Simulation summary

Nb(CH3)3Cl2* + SiI3* → Nb(CH3)3Cl* + SiClI3* step on the (10-12) surface of NbSi2 with Si termination
functional: r2SCAN+rVV10//rev-vdW-DF2
remark: the same calculation in rev-vdW-DF2 missed its lab check; only an estimate, as no saddle converged
barrier height from the separately adsorbed reactants: 1.34 eV

gas-phase reaction Zr(NHtBu)(OMe)3 → Zr(NH2)(OMe)3 + Me2C=CH2
functional: CCSD(T)//PBE0-D3(BJ)
remark: not checked against measurements
reaction enthalpy at 298 K: 72.9 kJ/mol